DFT results

With GGA-PBEsol, we obtain for Ba2TiSnO6 (P4/mmm) a VRH shear modulus G of 105.8 GPa, a modulus of elasticity (Hill average) of 261.7 GPa, a single-crystal elastic constant C11 of 312.3 GPa, a single-crystal elastic constant C12 of 89.90 GPa, a single-crystal elastic constant C13 of 98.64 GPa and a single-crystal elastic constant C33 of 294.3 GPa.
Calculations on OsTlO3 (R-3) with GGA-PBEsol yield a VRH shear modulus G of 18.96 GPa, a modulus of elasticity (Hill average) of 48.68 GPa, a single-crystal elastic constant C11 of 134.3 GPa, a single-crystal elastic constant C12 of 78.06 GPa, a single-crystal elastic constant C13 of 16.92 GPa and a single-crystal elastic constant C33 of 18.17 GPa.
Calculations on Hf4Ag3PdCu4 (I4mm) with MACE-MPA-0 (machine-learned potential) yield a VRH shear modulus G of 42.69 GPa, a modulus of elasticity (Hill average) of 115.3 GPa, a Γ-point frequency of the computational cell's topmost phonon branch of 158.9 cm^-1, an energy of mixing ΔE_mix (reference states: HfPdCu and HfAgCu, both in space group P4/mmm) of -7.736 meV/atom, a ν_VRH of 0.350 and a polycrystalline longitudinal elastic wave velocity v_l of 4.012 km s⁻¹.
With PET-MAD-S 1.6 (machine-learned potential), we obtain for SrIn2P2 (C2/m) a VRH shear modulus G of 33.51 GPa, a modulus of elasticity (Hill average) of 83.21 GPa, a ν_VRH of 0.241, a polycrystalline longitudinal elastic wave velocity v_l of 4.542 km s⁻¹, a transverse sound velocity v_t of the polycrystalline aggregate of 2.652 km s⁻¹ and a Debye temperature from elastic constants of 294.0 K.